With r²SCAN+rVV10, we obtain for La4Bi2PS [Imma, orthorhombic] an imaginary part of the interband dielectric function at 3 eV of 10 and an imaginary part of the interband dielectric function at 5 eV of 8.1.
Calculations on PdCu2Zn [P4/mmm, tetragonal] with r²SCAN yield an imaginary part of the interband dielectric function at 0.5 eV of 27, an imaginary part of the interband dielectric function at 0.75 eV of 28, an imaginary part of the interband dielectric function at 1 eV of 33, an imaginary part of the interband dielectric function at 1.25 eV of 27, an imaginary part of the interband dielectric function at 1.5 eV of 24 and an imaginary part of the interband dielectric function at 2 eV of 16.
With r²SCAN+rVV10, we obtain for La2PbSe [I4_1/amd, tetragonal] an imaginary part of the interband dielectric function at 3 eV of 8.4 and an imaginary part of the interband dielectric function at 5 eV of 8.3.
With r²SCAN, we obtain for La2Ni3PdGa2 [P3m1, trigonal] an imaginary part of the interband dielectric function at 0.5 eV of 62, an imaginary part of the interband dielectric function at 0.75 eV of 35, an imaginary part of the interband dielectric function at 1 eV of 23, an imaginary part of the interband dielectric function at 1.25 eV of 16, an imaginary part of the interband dielectric function at 1.5 eV of 15 and an imaginary part of the interband dielectric function at 2 eV of 18.
With r²SCAN+rVV10, we obtain for La4GeSbS2 [P2/m, monoclinic] an imaginary part of the interband dielectric function at 0.5 eV of 2.7, an imaginary part of the interband dielectric function at 0.75 eV of 2.4, an imaginary part of the interband dielectric function at 1 eV of 5.5, an imaginary part of the interband dielectric function at 1.25 eV of 8.1, an imaginary part of the interband dielectric function at 1.5 eV of 9.0 and an imaginary part of the interband dielectric function at 2 eV of 6.4.
Calculations on La2Cu3Si [Fmmm, orthorhombic] with r²SCAN yield an imaginary part of the interband dielectric function at 0.5 eV of 72, an imaginary part of the interband dielectric function at 0.75 eV of 57, an imaginary part of the interband dielectric function at 1 eV of 42, an imaginary part of the interband dielectric function at 1.25 eV of 25, an imaginary part of the interband dielectric function at 1.5 eV of 19 and an imaginary part of the interband dielectric function at 2 eV of 14.
With r²SCAN+rVV10, we obtain for BaSr2Pt [Cmcm, orthorhombic] an imaginary part of the interband dielectric function at 3 eV of 4.9 and an imaginary part of the interband dielectric function at 5 eV of 3.0.
With r²SCAN, we obtain for TaPt12Sn3 [P4/mmm] an imaginary part of the interband dielectric function at 3 eV of 22 and an imaginary part of the interband dielectric function at 5 eV of 8.9.
Calculations on Y4GeTe3 [Cmmm, orthorhombic] with r²SCAN+rVV10 yield an imaginary part of the interband dielectric function at 0.5 eV of 12, an imaginary part of the interband dielectric function at 0.75 eV of 5.7, an imaginary part of the interband dielectric function at 1 eV of 7.7, an imaginary part of the interband dielectric function at 1.25 eV of 4.6, an imaginary part of the interband dielectric function at 1.5 eV of 4.4 and an imaginary part of the interband dielectric function at 2 eV of 7.2.
Calculations on WCr3 [Fm-3m, cubic] with r²SCAN yield an imaginary part of the interband dielectric function at 3 eV of 32 and an imaginary part of the interband dielectric function at 5 eV of 18.
With r²SCAN, we obtain for YSc2Cu2 [Cmcm] an imaginary part of the interband dielectric function at 3 eV of 8.5 and an imaginary part of the interband dielectric function at 5 eV of 7.6.
Calculations on RhPt2Zn4 [I4/mmm, tetragonal] with r²SCAN yield an imaginary part of the interband dielectric function at 0.5 eV of 23, an imaginary part of the interband dielectric function at 0.75 eV of 20, an imaginary part of the interband dielectric function at 1 eV of 17, an imaginary part of the interband dielectric function at 1.25 eV of 20, an imaginary part of the interband dielectric function at 1.5 eV of 23 and an imaginary part of the interband dielectric function at 2 eV of 20.
With r²SCAN, we obtain for Ti2MoRu [P4/mmm, tetragonal] an imaginary part of the interband dielectric function at 0.5 eV of 86, an imaginary part of the interband dielectric function at 0.75 eV of 47, an imaginary part of the interband dielectric function at 1 eV of 21, an imaginary part of the interband dielectric function at 1.25 eV of 18, an imaginary part of the interband dielectric function at 1.5 eV of 22 and an imaginary part of the interband dielectric function at 2 eV of 26.
Calculations on ScMgZnAl [Pmmm] with r²SCAN yield an imaginary part of the interband dielectric function at 3 eV of 15 and an imaginary part of the interband dielectric function at 5 eV of 8.0.
Calculations on CaScPt [Pnma] with r²SCAN yield an imaginary part of the interband dielectric function at 3 eV of 6.7 and an imaginary part of the interband dielectric function at 5 eV of 9.3.
Calculations on La4Ir2Te [R-3m, rhombohedral] with r²SCAN+rVV10 yield an imaginary part of the interband dielectric function at 3 eV of 16 and an imaginary part of the interband dielectric function at 5 eV of 8.5.
With r²SCAN, we obtain for Mg2HfZr2 [I4/mmm] an imaginary part of the interband dielectric function at 0.5 eV of 53, an imaginary part of the interband dielectric function at 0.75 eV of 44, an imaginary part of the interband dielectric function at 1 eV of 52, an imaginary part of the interband dielectric function at 1.25 eV of 40, an imaginary part of the interband dielectric function at 1.5 eV of 35 and an imaginary part of the interband dielectric function at 2 eV of 25.
Calculations on La2NiPd3Ga2 [P3m1, trigonal] with r²SCAN yield an imaginary part of the interband dielectric function at 3 eV of 10 and an imaginary part of the interband dielectric function at 5 eV of 6.9.
With r²SCAN, we obtain for YMg3 [Pm-3m, cubic] an imaginary part of the interband dielectric function at 3 eV of 12 and an imaginary part of the interband dielectric function at 5 eV of 4.2.
Calculations on CaLaMgAg [F-43m, cubic] with r²SCAN yield an imaginary part of the interband dielectric function at 3 eV of 7.0 and an imaginary part of the interband dielectric function at 5 eV of 4.2.
Calculations on Y2RuRh3Si4 [P-4m2] with r²SCAN yield an imaginary part of the interband dielectric function at 0.5 eV of 36, an imaginary part of the interband dielectric function at 0.75 eV of 33, an imaginary part of the interband dielectric function at 1 eV of 31, an imaginary part of the interband dielectric function at 1.25 eV of 20, an imaginary part of the interband dielectric function at 1.5 eV of 17 and an imaginary part of the interband dielectric function at 2 eV of 17.
With r²SCAN, we obtain for ZrRh2IrB [P4/mmm, tetragonal] an imaginary part of the interband dielectric function at 0.5 eV of 22, an imaginary part of the interband dielectric function at 0.75 eV of 29, an imaginary part of the interband dielectric function at 1 eV of 33, an imaginary part of the interband dielectric function at 1.25 eV of 40, an imaginary part of the interband dielectric function at 1.5 eV of 24 and an imaginary part of the interband dielectric function at 2 eV of 12.
With r²SCAN, we obtain for Pd5InP [P4/mmm] an imaginary part of the interband dielectric function at 3 eV of 10 and an imaginary part of the interband dielectric function at 5 eV of 5.3.
With r²SCAN, we obtain for Au5GaAl [Imma, orthorhombic] an imaginary part of the interband dielectric function at 3 eV of 6.8 and an imaginary part of the interband dielectric function at 5 eV of 4.5.
Calculations on BaZnSn4 [Cmcm] with r²SCAN yield an imaginary part of the interband dielectric function at 3 eV of 17 and an imaginary part of the interband dielectric function at 5 eV of 4.6.
Calculations on Ba2AgIn3Ga4 [P-4m2, tetragonal] with r²SCAN yield an imaginary part of the interband dielectric function at 0.5 eV of 61, an imaginary part of the interband dielectric function at 0.75 eV of 35, an imaginary part of the interband dielectric function at 1 eV of 24, an imaginary part of the interband dielectric function at 1.25 eV of 19, an imaginary part of the interband dielectric function at 1.5 eV of 24 and an imaginary part of the interband dielectric function at 2 eV of 25.
Calculations on BaLaAgSi3 [Fmmm, orthorhombic] with r²SCAN yield an imaginary part of the interband dielectric function at 0.5 eV of 26, an imaginary part of the interband dielectric function at 0.75 eV of 19, an imaginary part of the interband dielectric function at 1 eV of 13, an imaginary part of the interband dielectric function at 1.25 eV of 17, an imaginary part of the interband dielectric function at 1.5 eV of 12 and an imaginary part of the interband dielectric function at 2 eV of 15.
Calculations on BaAu2In5 [C2/m] with r²SCAN yield an imaginary part of the interband dielectric function at 0.5 eV of 60, an imaginary part of the interband dielectric function at 0.75 eV of 53, an imaginary part of the interband dielectric function at 1 eV of 52, an imaginary part of the interband dielectric function at 1.25 eV of 41, an imaginary part of the interband dielectric function at 1.5 eV of 42 and an imaginary part of the interband dielectric function at 2 eV of 26.
Calculations on HfTiNb2C4 [P2/m] with r²SCAN yield an imaginary part of the interband dielectric function at 0.5 eV of 35, an imaginary part of the interband dielectric function at 0.75 eV of 13, an imaginary part of the interband dielectric function at 1 eV of 8.6, an imaginary part of the interband dielectric function at 1.25 eV of 8.0, an imaginary part of the interband dielectric function at 1.5 eV of 7.7 and an imaginary part of the interband dielectric function at 2 eV of 7.2.
With r²SCAN, we obtain for Au6Zn2Ga [C2/m, monoclinic] an imaginary part of the interband dielectric function at 0.5 eV of 121, an imaginary part of the interband dielectric function at 0.75 eV of 66, an imaginary part of the interband dielectric function at 1 eV of 39, an imaginary part of the interband dielectric function at 1.25 eV of 23, an imaginary part of the interband dielectric function at 1.5 eV of 15 and an imaginary part of the interband dielectric function at 2 eV of 11.
With r²SCAN, we obtain for La3Ag2Al [P4/mmm, tetragonal] an imaginary part of the interband dielectric function at 3 eV of 9.7 and an imaginary part of the interband dielectric function at 5 eV of 5.1.
With r²SCAN, we obtain for Ti2MnNiIr2Ga2 [P-4m2] an imaginary part of the interband dielectric function at 0.5 eV of 41, an imaginary part of the interband dielectric function at 0.75 eV of 31, an imaginary part of the interband dielectric function at 1 eV of 29, an imaginary part of the interband dielectric function at 1.25 eV of 22, an imaginary part of the interband dielectric function at 1.5 eV of 24 and an imaginary part of the interband dielectric function at 2 eV of 24.